First-principles data

| crystal | space group | system | theory | enthalpy of formation [eV atom⁻¹] |
|---|---|---|---|---|
| tetragonal Ta3Ru5B2 | P4/mbm | - | r2SCAN | -0.6 |
| tetragonal ZnCo3S4 | I-42m | - | r2SCAN | -0.6 |
| tetragonal V2OCl2 | I4/mmm | - | r2SCAN+rVV10 | -1.8 |
| CdPtF6 | R-3 | - | r2SCAN+rVV10 | -1.9 |
| monoclinic RbAlGe2O6 | C2/m | - | r2SCAN+rVV10 | -2.3 |
| orthorhombic TaIrSb | Pnma | - | PBE | 0.0 |
| tetragonal ordered CsIn0.5Ga0.5Te2 | I-42m | - | r2SCAN | -0.9 |
| hexagonal Mg2Zn3Ga | P6_3/mmc | - | r2SCAN | -0.1 |
| hexagonal Li7B6 | P-6m2 | - | PBE | -0.1 |
| Cd3Sb5O14 | P1 | - | r2SCAN | -1.5 |
| rhombohedral ordered BSe0.5S0.5 | R3m | - | r2SCAN | -0.3 |
| hexagonal CsFe2O4 | P6_322 | - | r2SCAN | -1.6 |
| Zr2CO2 | R-3m | - | r2SCAN+rVV10 | -2.5 |
| hexagonal LiYb2MgSn2 | P-6m2 | - | r2SCAN | -0.6 |
| Co3RuP2 | Pmn21 | - | r2SCAN+rVV10 | -0.5 |
| monoclinic Li3Sc(BO3)2 | P2_1/c | - | r2SCAN+rVV10 | -2.8 |
| Ni7O8 | Fm-3m | - | r2SCAN+U+rVV10 | -1.2 |
| monoclinic Li4TiV3O8 | C2/m | - | r2SCAN+U | -2.6 |
| monoclinic PdCrCl6 | C2 | - | r2SCAN+U | -1.0 |
| Ta4VN5 | P63/mmc | - | r2SCAN | -1.3 |
| NaTl3S4 | I422 | - | r2SCAN | -0.5 |
| hexagonal Cr2SiB2 | P6_3/mmc | no spin | r2SCAN | -0.1 |
| tetragonal Mn2IrP2 | P4_2/nmc | - | r2SCAN | -0.6 |
| tetragonal VNi6Ga | P4/mmm | - | r2SCAN | -0.3 |